Simulation summary

reduced-density amorphous InGaZnO4 (ρ = 4.75 g cm⁻³), In atom (bonded to 5 O at 2.03 to 2.20 Å), quenched, defect-free, sample ID 2
functional: r2SCAN
remark: such values missed their lab check, which had only other elements; a learned potential made the glass
quadrupole coupling C_Q of ¹¹⁵In: -276 MHz
field-gradient asymmetry η: 0.24